Calculated properties

compound  space group  functional  enthalpy of formation [eV per atom]
hafnium cobalt iridium arsenide Hf₂CoIrAs₂  Pm  DFT (r2SCAN)  -0.88
Zn3FeInO6  R3m  r2SCAN+U  -1.75